DFT results

hexagonal Na2CO3 was studied in GW (G0W0@HSE06), where its calculated band gap equals 6.7 eV. Within PBEsol, the (110) Y3PdCu2 surface (P4/mmm) (9.7 Å thick) is found to have a density of states within about 0.2 eV of the Fermi level of 0.853 states/eV per atom. Within r2SCAN, a neutral vacant nickel site (Va_Ni) (site 3 of 5) in VNi14Ga (P4/mmm) (32-atom simulation cell) (remark: doubtful) is found to have a mean outward shift of the defect site's first shell of neighbours of -0.021 Å and a largest shift of a host atom of 0.033 Å. Within PBEsol, the (100) LaAuN surface (P4/nmm) (7.3 Å thick) is found to have a surface energy of 1.3 J/m2. Bismuth replacing germanium (BiGe) in ZnGeAs2 (P-4m2) (1 of 8 replaced) was studied in optPBE-vdW (remark: doubtful: it includes the strain energy of another functional's geometry), where its substitution energy equals 0.8 eV. Within EV93, tin replacing boron (SnB) (site 1 of 2) in MnB4O7 (Cmcm) (1 of 16 replaced) is found to have a net spin moment of the cell of 19 μB and a largest spin moment on one atom of 4.536 μB. Within r2SCAN, VGaO3 (Cmcm) (remark: not the ground state) is found to have a net magnetic moment of 0.4 μB/atom. PtNiCu3 (Imm2) was studied in OFR2 (remark: doubtful: it includes the strain energy of another functional's geometry), where its formation energy equals 0.0 eV/atom.